DFT results

We ran r²SCAN on MgZr<sub>5</sub>Co<sub>6</sub> (Immm) and found that its μ_Mg is -0.06 μ_B.

We ran r²SCAN on the 119Sn Mössbauer spectrum of La<sub>2</sub>NiPd<sub>3</sub>Sn<sub>4</sub> (P-4m2) and found that its mean IS (vs. CaSnO<sub>3</sub> or SnO<sub>2</sub>) is 1.74 mm/s.